Calculated properties

| formula | symmetry | functional | cell volume per atom [A^3/atom] |
|---|---|---|---|
| LiBiS2 | Pnma | r2SCAN+rVV10 | 23.2 |
| CaCuZnMnSe4 | Pm | r2SCAN | 23.4 |
| ZnAl2TaS6 | P2/m | r2SCAN+rVV10 | 18.4 |
| ScTi3Mo2Al2 | P-4m2 | PBEsol | 16.1 |